Calculated properties

HfIrGe in P31m | r²SCAN | formation energy per atom -0.89 eV per atom
RbFeTe2 in Cccm | r2SCAN+rVV10 | formation energy per atom -0.61 eV per atom
rock-salt lanthanum monophosphide | BEEF-vdW | formation energy per atom -1.61 eV per atom [measured: formation enthalpy = -72.2 kcal/mol (NaCl type)]
intermetallic Ti3Fe13Co4 in I4/mcm | r²SCAN | formation energy per atom 0.17 eV per atom
intermetallic HfAu2 in I4/mmm | r²SCAN | formation energy per atom -0.60 eV per atom
potassium silver selenide (KAgSe) in P4/nmm | HSE | formation energy per atom -0.78 eV per atom
barium gold antimonide (BaAuSb) in P63/mmc | HSE | formation energy per atom -1.04 eV per atom
intermetallic Re3Pt in P63/mmc | GGA-PBE | formation energy per atom -0.24 eV per atom
ZrTi2BC2 in Cmcm | r²SCAN | formation energy per atom -0.91 eV per atom
radium scandium protactinium oxide (Ra2ScPaO6) in Fm-3m | GGA-PBE | formation energy per atom -3.29 eV per atom
indium chromium oxide (In6CrO12) in R-3 | r²SCAN | formation energy per atom -1.72 eV per atom
palladium(IV) fluoride (PdF4) in Cmce | r2SCAN+rVV10 | formation energy per atom -1.31 eV per atom
Ra2PdTeO6 in Fm-3m | HSE | formation energy per atom -1.66 eV per atom
intermetallic WMn4Ni in P4/mmm | r²SCAN | formation energy per atom 0.01 eV per atom
1T-palladium diselenide | rev-vdW-DF2 | formation energy per atom -0.31 eV per atom
silver manganese iron selenide (AgMn2FeSe4) in I-42m | r²SCAN | formation energy per atom -0.62 eV per atom